Computed values

Task: estimate the HSE result for As on N's site next to Fe on Ga's site in wurtzite GaN (space group P63mc) (charge -1, spin 2, about C1 symmetry, nucleus: Fe with 3 N at 1.98 to 2.08 Å and 1 As at 2.31 Å, part of the defect and with the most spin) (remark: transition-metal guests' couplings missed their lab check; the orbital term is left out, and may be large).
Answer: A_iso(⁵⁷Fe) -11.6 MHz and axial component T of the ⁵⁷Fe hyperfine tensor (A∥ = a_iso + 2T) 5.58 MHz